Calculated properties

* clean InN(10-10), reaction Ga(CH3)3(g) → Ga(CH3)2* + CH3* (dissociative adsorption; Ga(CH3)2 goes to the N atom and CH3 to the In atom) at two top atoms that face each other across a trough (bare In and bare N), 1.61 nm² cell: r2SCAN+rVV10 zero-point energy correction to the activation energy from the adsorbed state 0.00 eV, zero-point energy correction to the transition-state energy relative to the separated reactants 0.01 eV, ΔE<sub>ZPE</sub> of adsorption, prior to reaction 0.01 eV, ΔZPE of reaction (separated reactants → product) 0.01 eV
* H-covered Ge(110), reaction Si2H6(g) + H* → Si2H5* + H2(g) (exchange with a surface group; the molecule's Si atom gives one of its own H atoms to the leaving group, and takes the surface's) at a surface Ge atom, 1.36 nm² cell: r2SCAN+rVV10 zero-point energy correction to the activation energy from the adsorbed state -0.10 eV, zero-point energy correction to the transition-state energy relative to the separated reactants -0.08 eV, ΔE<sub>ZPE</sub> of adsorption, prior to reaction 0.03 eV, ZPE correction to the reaction energy, separated reactants → separated products -0.10 eV
* β-Si<sub>3</sub>N<sub>4</sub>(0001) with surface group densities of 6.0 nm⁻² for NH<sub>2</sub> and 6.0 nm⁻² for NH, etch step (*N)2(*NH)Si(CF3) + HF(g) + H2O(g) → (*N)2SiF(CF3) + *NH2 + H2O(g) (HF breaking the Si-N back bond (to *NH), with H2O as the proton's relay), 1.50 nm² cell: r2SCAN+rVV10 (remark: a proton is already shared or passed in the adsorbed state) ZPE correction to the activation energy from the adsorbed state 0.01 eV, ZPE correction to the coadsorption energy of both molecules before reaction 0.17 eV
* amorphous Si<sub>2</sub>N<sub>2</sub>O surface with 1.7 NH<sub>2</sub>/nm², 3.4 OH/nm² and 3.4 NH/nm², etch step (*NH)2(*O)Si(OH) + H2O(g) + H2O(g) → (*NH)(*O)Si(OH)2 + *NH2 + H2O(g) (H2O breaking the Si-N back bond, with a second H2O as the proton's relay), at the Si that starts bonded to O at 1.62, O at 1.66, N at 1.70 and N at 1.73 Å, whose 1.73 Å bond breaks, 1.18 nm² cell: r2SCAN+rVV10 (remark: one patch of a glass that a learned potential made; one site of one small amorphous model; the surface is metastable, as it has a lower form) ZPE correction to the activation energy from the adsorbed state -0.08 eV, ZPE correction to the transition-state energy relative to the separated reactants 0.14 eV, ZPE correction to the coadsorption energy of both molecules before reaction 0.22 eV